- TiSeTe (P-3m1): rVV10 lowest optical phonon at the zone centre (negative if imaginary) 27.99 cm⁻¹